Calculated properties

Formula	Case	Functional	Remark	Result
amorphous SiO2 with 4.1 OH groups/nm²	surface Si atom (bonded to 3 O, and to O of the adsorbate; 1.7 Å below the adsorbate-free surface's top heavy atom) beside reacted SO2 (inserted into a surface Si-O bond), at a coverage of 0.69/nm²	r²SCAN on r²SCAN+rVV10 geometries	one small patch, and a learned potential made the glass; the surface is metastable, as it has a lower form; other products may be lower	ground-state partial charge on Si from Bader analysis 3.22 e; QTAIM charge of Si in the presence of the core hole, including the hole's charge 3.46 e
bare Si(100), with buckled dimers (p(2×2))	surface Si atom (bonded to 3 Si, and to C of the adsorbate; 0.3 Å below the adsorbate-free surface's top heavy atom; one of 2 alike) beside reacted Pt(MeCp)Me3 (split into C8H13Pt (on Si) and CH3 (on Si)), coverage 0.85 per nm²	r²SCAN on r²SCAN+rVV10 geometries	other products may be lower	ground-state partial charge on Si from Bader analysis 0.83 e; QTAIM charge of Si in the presence of the core hole, including the hole's charge -0.66 e; range of initial-state Si 2p3/2 core-level shifts among like atoms (max − min) 0.23 eV